[r2SCAN] Ca2FeTaO6 [P4/mmm, tetragonal]: theoretical density = 5.605 g/cm³, average nearest-neighbor distance ⟨dNN⟩ = 2.078 Å, a = 3.916 Å, c-axis lattice parameter = 7.980 Å, average distance from the Ca site to its 12 nearest neighbors = 2.802 Å
[PBEsol] Li3AgSc4Se8 [P-3m1, trigonal], at the lattice parameters of Li3AgLu4Se8: modulus of rigidity (Hill average) = 23.44 GPa, Young's modulus E in the Hill approximation = 58.76 GPa, C11 = 89.44 GPa, C12 = 25.77 GPa, C13 = 14.24 GPa, C33 = 73.63 GPa
[OFR2] TaSn3S8 [P-3m1, trigonal]: DOS within ~0.4 eV of EF = 0.182 states/eV per atom
[TASK] LiAlSiGeO6 [P2, monoclinic], (010) biaxial strain, ε = -0.5%: harmonic mean of the directional hole effective masses = 2.545 m0